| compound | space group | case | theory | remark | result |
|---|---|---|---|---|---|
| product complex for the gas-phase ligand-exchange reaction SnH₃(CH₃) + AlH₃ → SnH₄ + AlH₂(CH₃) | - | calculated as a singlet | PW6B95-D3(BJ)//ωB97X-D3(BJ) | not checked against measurements | enthalpy at 298 K relative to the separated reactants -48.9 kJ/mol |
| amorphous In-Ga-Zn oxide (In:Ga:Zn = 5:1:3) | - | O atom (bonded to 2 In and 2 Zn; to 2 In and 1 Zn without the defect; 2.51 Å from the defect) at an O vacancy holding two H (charge 0; as two H on metals; the missing O was bonded to 2 In and 2 Zn; nearest metals In at 2.1 Å, Zn at 2.3 Å, In at 2.4 Å, Zn at 2.6 Å and Zn at 3.7 Å) | r²SCAN | not checked against measurements; a learned potential made the glass; with the core hole its sign may differ | initial-state O 1s binding-energy shift (relative to its element's mean in the defect-free film) -0.15 eV; initial-state O 1s binding-energy shift (relative to the same atom without the defect) -0.12 eV |
| W_Ru substitutional defect at the coincidence-site interface of RuAl(110) and TiN(111) with N termination of TiN | - | one impurity atom per 1.64 nm², near-coincidence match of 13:21 surface cells, in-plane rotation 11.3°, misfit accommodated by straining TiN 1.7% and -1.2% | GGA-PBEsol | the same calculation in r2SCAN missed its lab check; an idealized interface, with no sites tried inside the TiN | Rice-Wang change in the work of separation per solute atom (negative if embrittling) (solute on the TiN fracture surface) -0.50 eV |
| arsenic-doped diamond (Fd-3m, 3.12% of C sites substituted, 5.5×10²¹ cm⁻³) | - | without spin-orbit coupling, periodic arrangement of neutral dopant atoms, undoped bulk r2SCAN cell dimensions | TASK on r2SCAN geometries | not checked against measurements | Fermi level above the conduction band edge (undoped host with as many electrons in jellium) 0.674 eV |
| (0001) face of ruthenium with 25% of its hcp hollows filled by oxygen in a 2×2 superstructure | - | C atom (bonded to 3 C and N; one of 2 alike) of intact adsorbed Mo(NtBu)2(NMe2)2, coverage = 0.57/nm2 | r2SCAN on r2SCAN+rVV10 geometries | - | Bader charge of C (ground state) 0.35 e; Bader charge of C (with the core hole, counting its charge) -0.69 e; adsorbate's gain of Bader electrons with the core hole (which overstates the charge transfer) 0.65; range of the initial-state C 1s shifts over the like atoms (highest less lowest) 0.25 eV |
| hydroxyl-covered monoclinic HfO₂(-111) with OH densities of 2.3 nm⁻² (terminal) and 2.3 nm⁻² (bridging) | - | O atom (in H3OSi; bonded to H and Si, and to Hf of the surface) of the adsorbed product of the step O-SiH2(NHtBu)* + H2O → O-SiH2(OH)* + tBuNH2 (earlier: SiH2(NHtBu)2 binds at O-H and loses NHtBu as tBuNH2), coverage = 0.76/nm2 | r2SCAN+rVV10 | the product may have lower forms | bond length O-H 0.96 Å; bond length O-Si 1.76 Å; bond length O-Hf (to the surface) 2.24 Å; height above the adsorbate-free surface's top heavy atom 0.4 Å |
| ZrSi₂ | No. 63 | dissolved Ir, chemical-potential range limited by precipitation of the pure elements or by vacancies forming spontaneously, without other compounds as competing phases | r²SCAN | this method missed its lab check; this route is in doubt | equilibrium activation energy of diffusion by Zr vacancies, from its most stable site (Zr-rich) 9.94 eV; equilibrium activation energy of diffusion by Zr vacancies, from its most stable site (Si-rich) 6.77 eV |
| SiC | No. 186 | interstitial Li at the single Shockley stacking fault (4,2) on (0001), polytype 6H, Zhdanov numbers along the outward normal of the Si face, net charge +1 | r²SCAN | - | Bader charge of Li (on the lowest site near the fault's middle) 0.81 e; distance from Li to its nearest atom (on the lowest site near the fault's middle) 1.888 Å |
| amorphous In-Zn mixed oxide with a molar In-to-Zn ratio of 1:3 | - | O atom (bonded to 4 Zn at 1.90 to 2.07 Å), undefected host, quenched structure no. 5 | r2SCAN with semicore states | such values missed their lab check; a learned potential made the glass; the sign means little, as η is near 1 | quadrupole coupling C_Q of ¹⁷O 2.00 MHz |
| corundum (Al₂O₃) | - | substitutional lanthanum on the aluminum site next to substitutional silicon on the aluminum site, in the q = -1 charge state | r²SCAN | - | Bader charge of Al (one atom 3.7 Å from the defect's centre) 2.46 e; Bader charge of O (one atom 4.0 Å from the defect's centre) -1.68 e; Bader charge of O (one atom 4.1 Å from the defect's centre) -1.60 e; Bader charge of O (one atom 4.2 Å from the defect's centre) -1.67 e; Bader charge of Al (one atom 4.4 Å from the defect's centre) 2.50 e |
| GaN | - | substitutional iron on the gallium site next to substitutional zinc on the gallium site, lowest-energy configuration for each charge state | DD-r2SCAN | its two charges lie on unlike sites or axes; not checked against measurements | transition level above valence band (0/-1) 0.90 eV; pressure coefficient of the transition level's height above the valence band (0/-1) 6 meV/GPa; pressure coefficient of the transition level's depth below the conduction band (0/-1) 31 meV/GPa |
| Cu_6 on clean IrO₂(110) | - | unreacted on the surface | GGA-PBEsol | the same calculation in r2SCAN+rVV10 missed its lab check; the thin slab distorts | energy of the heaped or upright form less the flat-lying form 0.47 eV |